Calculated properties

Compound, Case, Functional, Remark, (+2/0) charge transition level above the Ge VBM [eV], (+1/0) charge transition level above the Ge VBM [eV], (0/-2) charge transition level above the Ge VBM [eV]
a regular Ge-Ge bond with added 2 F near the interface of nitrided GeO2 on Ge(001), 1.1 Å into the Ge from interface 2, TASK, one site in one model; one charge is only metastable; includes a wider rearrangement of the stack; the same calculation in HSE06 missed its lab check, -0.57, -1.41, 0.97